| Compound | Symmetry | Case | Method | Energy difference ΔE with respect to the unstrained lattice [meV/atom] | Mean biaxial stress (tension positive) [GPa] |
|---|---|---|---|---|---|
| rock-salt ZrC | Fm-3m | +2.4% biaxial strain in the (110) plane, other dimensions held | PET-MAD-S 1.6 (machine-learned potential) | 23.84 | 11.63 |